DFT results

three-coordinate oxygen vacancy neighboring tin and scandium in the polar HfO2 polymorph at a relative chemical potential Δμ(O) of −2 eV / VASP (PBEsol, Makov-Payne) / energy depth of the first captured electron: 2.50 eV / optical depth of the first trapped electron: 3.69 eV / effective correlation energy U_eff: -0.285 eV